Within RPBE, ordered In1.5Al0.5O3 (space group #8) is found to have a computed band gap of 1.0 eV.

ordered Ge0.5Si0.5O2 (010) (space group #65) (6.1 Å slab) was studied in DFT (PBE), where its ionization potential equals 7.9 eV.

Nb2V2CN3 (space group Imm2) was studied in DFT (r2SCAN), where its formation energy equals -1.0 eV/atom.

Within PET-MAD-S 1.6+D3(BJ) (machine-learned potential), the (11-20) surface of CdZnO2 (space group P3m1) (6.9 Å film) is found to have a surface energy of 1.0 J/m2.